Simulation summary

Formula	System	Method	Remark	Lower limit of log10 of the uptake rate on TiN(100) over that on Si3N4 (250 °C)	Lower limit of log10 of the uptake rate on TiN(100) over that on Si3N4 (350 °C)	Upper limit of log10 of the uptake rate on TiN(100) over that on Si3N4 (250 °C)	Upper limit of log10 of the uptake rate on TiN(100) over that on Si3N4 (350 °C)
clean (100) face of TiN versus amorphous Si3N4 carrying 4.3 NH2 and 4.3 NH groups per square nanometer	initial uptake of tricarbonyl(1,3-cyclohexadiene)ruthenium with no inhibitor, precursor pressure at the surface 10 Pa	transition-state theory on r²SCAN+rVV10 (no better than guessing on published processes)	this method missed its lab check on sticking probabilities; first steps on ideal surfaces, not a film's selectivity; one patch of a glass that a learned potential made; the limits are for a further step that takes 1 s or no time; the slab has a lower form; this approach missed its lab check on selectivity; uptake on TiN(100) may be too high	11.8	9.8	13.5	11.9